DFT results

1. bare Ru(0001) versus amorphous Si3N4 with surface densities of 4.3 nm⁻² NH2 and 4.3 nm⁻² NH, initial uptake of bis(ethylcyclopentadienyl)ruthenium after the inhibitor acetic acid (100 Pa; a full layer wherever it stays), partial pressure of the precursor: 10 Pa: transition-state theory on optB88-vdW//r2SCAN+rVV10 (no better than guessing on published processes) (remark: r2SCAN+rVV10 missed its lab check on sticking probabilities; first steps on ideal surfaces, not a film's selectivity; one patch of a glass that a learned potential made; the slab has a lower form; this approach missed its lab check on selectivity; uptake on Ru(0001) is rough; uptake on Si3N4 may be too low) log10[uptake rate on Ru(0001) / uptake rate on Si3N4] at 150 °C -15.2, log10[uptake rate on Ru(0001) / uptake rate on Si3N4] at 250 °C -12.3, log10[uptake rate on Ru(0001) / uptake rate on Si3N4] at 350 °C -10.4